Computed values

rhombohedral RbK2Cu3As2 in R-3m, Ge(As), 1 in 8 by revM11 → net spin moment of the cell 1 μB, largest spin moment on one atom 0.251 μB
chalcopyrite-type ZnSiP2, Rh(Si), 12.5% Rh by r²SCAN → net spin moment of the cell 0.998 μB, largest spin moment on one atom 0.352 μB